First-principles data

DFT-HSE06 predicts that Fr2PtS2 [Immm, #71] has a calculated minimum direct energy gap of 2.69 eV, a calculated E_gap with SO coupling of 2.26 eV and a calculated Eg^dir (with SOC) of 2.65 eV.
DFT-r2SCAN predicts that F4GdK [Pnma, #62] has an effective mass of holes in the a direction of 30 m_e, a mh* along b of 30 m_e and an effective mass of holes in the c direction of 38 m_e.
r2SCAN+rVV10 predicts that As4CaHfLa2 [P2/m, #10] has a minimum Hf–As interatomic distance of 2.77 Å, a minimum Ca–As interatomic distance of 2.92 Å and a minimum La–As interatomic distance of 2.98 Å.
DFT-r2SCAN gives calcium disilicide (CaSi2) [P6_3mc, #186] a dNN(Si–Si) of 2.41 Å and a minimum Ca–Si interatomic distance of 3.00 Å.
r2SCAN+U gives Mn4SnH2Si4B2O18 [P-1] a minimum H–O interatomic distance of 0.98 Å, a minimum B–O interatomic distance of 1.45 Å, a minimum Si–O interatomic distance of 1.60 Å, a minimum Sn–O interatomic distance of 2.05 Å and a minimum Mn–O interatomic distance of 2.11 Å.
r2SCAN+rVV10 shifted to the HSE06 gap gives C18H18Bi2Br6S4 [P-1, #2] a RI at 589 nm (vibration direction 51° from b) of 2.04, a refractive index at 30° from [001] at a wavelength of 589 nm of 2.18 and an index of refraction at 35° to the a-axis for a wavelength of 589 nm of 2.59.
DFT-HSE06 gives Ca3Fe2Ga2O10 [Pc, #7] a calculated bandgap of 1.51 eV.
DFT-r2SCAN gives KDy(SO4)2·H2O [P2_1/c, #14] a n(S 3p) per atom summed over filled states of 1.2, a S 3p-band center vs. VBM (occupied states) of -5.98 eV, a n(O 2p) per atom summed over filled states of 4.9 and an O 2p-band center vs. VBM (occupied states) of -2.81 eV.
DFT-r2SCAN gives Tl4CaPu3O12 [Im-3m] an E_form of -2.22 eV atom⁻¹.
DFT-r2SCAN gives B4IrY [Cmmm, #65] a plasma frequency ωp of 3.94 eV, a root mean square (RMS) electron velocity on the Fermi surface of 5.89 ×10⁵ m/s, a ρλ of 19.7 ×10⁻¹⁶ Ω m², a plasma frequency along the direction where it is lowest of 3.23 eV, a maximum plasma energy ħω_p of 4.91 eV and a resistivity–mean free path product along the best axis of 13.3 ×10⁻¹⁶ Ω m².
r2SCAN+rVV10 predicts that AlBa3Sb3 [Cmce, #64] has a Vzz at the Al nucleus of -0.58 ×10²¹ V/m², an aluminum electric field gradient (EFG) asymmetry parameter of 0.71, a modulus of the aluminum nuclear quadrupole coupling e²Qq/h of 2.06 MHz and a highest ν_NQR(Al) of 0.571 MHz.
DFT-r2SCAN gives Ta4TiW [C2/m, #12] an unscreened Drude plasma energy of 5.27 eV, a minimum unscreened plasma energy over polarizations of 5.00 eV, a position of the lowest plasmon resonance of 21.68 eV, a negative of the ratio of the real to the imaginary part of the permittivity at 633 nm of 0.22, a solar absorptance αs (opaque) of 35 % and a light transmittance τv of a 10 nm layer of 32 %.